DFT results

compound & space group & method & result \\
\hline
SrZn$_{2}$InSn & I4mm & r²SCAN & optical absorption per unit volume of a small spherical particle in water between 400 and 700 nm 12 μm²/μm³; optical absorption per unit volume of a small spherical particle in water between 700 and 1350 nm 6.3 μm²/μm³ \\
TaNbGaC & P6$_{3}$mc & r²SCAN & average QTAIM charge of Ta 1.36 e; average QTAIM charge of Nb 1.26 e; average QTAIM charge of Ga -0.68 e; average QTAIM charge of C -1.94 e \\
RaSbO$_{2}$Cl & Cmcm & r²SCAN & O-site V$_{zz}$ 7.02 ×10²¹ V/m²; asymmetry parameter η of the O EFG tensor 0.66; magnitude of the O quadrupole coupling constant 4.34 MHz; maximum oxygen nuclear quadrupole resonance (NQR) frequency 1.22 MHz; Cl-site V$_{zz}$ -0.63 ×10²¹ V/m²; asymmetry parameter η of the Cl EFG tensor 0.37 \\
cubic NiP2 & Pa-3 & r²SCAN & Ni-site V$_{zz}$ -2.92 ×10²¹ V/m²; asymmetry parameter η of the Ni EFG tensor 0.00; magnitude of the Ni quadrupole coupling constant 11.5 MHz; maximum nickel nuclear quadrupole resonance (NQR) frequency 5.73 MHz; P-site V$_{zz}$ 2.21 ×10²¹ V/m²; asymmetry parameter η of the P EFG tensor 0.00 \\